DFT results

Formula	Space group	System	Functional	Remark	Result
TaAlSr₄O₈	C2/m	-	HSE06	-	calculated minimum direct band gap 4.627 eV
ordered Ta₀.₅Nb₀.₅N	P-6m2	(0001) biaxial strain, ε = +3%	PBE	-	volume per atom 11.2 Å3/atom
SnPbMg₂Li₄	R-3m	-	PBEsol	-	mean density of states in a window of roughly ±0.2 eV centred on EF 0.230 states/eV per atom
AlGa₂P₃	P6₃mc	-	r2SCAN	-	direction-averaged hole mass mh (harmonic mean) 0.322 m_e
Cd4HgS5	Imm2	+2% biaxial strain in the (001) plane	PBEsol	-	lowest zone-centre optic mode frequency (negative when imaginary) 30.73 cm⁻¹
rock-salt InAs	-	-	PBE	-	mean density of states in a window of roughly ±0.2 eV centred on EF 0.564 states/eV per atom; mean Fermi speed 8.305 10⁵ m/s
PtSnS₂Se₂	P2/m	-	r²SCAN+rVV10	doubtful: it includes the strain energy of another functional's geometry	formation energy per atom -0.52 eV per atom
Zn₇Cr₂Nb₄	R-3m	-	PBE	-	net magnetization 0.00 μB per atom